Calculated properties

| Compound | Method | Remark | ΔE of reaction with adsorbates at infinite separation [eV] |
|---|---|---|---|
| reaction SiCl$_{2}$SiCl$_{3}$* → SiCl$_{3}$* + SiCl$_{2}$* on Si/Ti-terminated C54-TiSi$_{2}$(131) (axes a < b < c) | optB88-vdW//rev-vdW-DF2 | not checked against measurements | -1.43 |